Computed values

Within r2SCAN on r2SCAN+rVV10 geometries, a surface O atom (bonded to H and Si, and to Hf of the adsorbate; level with the adsorbate-free surface's top heavy atom) beside the adsorbed product of the step O-Hf(NEtMe)3* + NH3 → O-Hf(NH2)(NEtMe)2* + HNEtMe (earlier: Hf(NEtMe)4 binds at O-H and loses NEtMe as HNEtMe) on α-cristobalite SiO2(101) with 4.9 single silanols per nm² (coverage 0.61 per nm²) (remark: the product may have lower forms) is found to have a Bader charge of O (ground state) of -1.48 e and a Bader charge of O (with the core hole, counting its charge) of -0.90 e.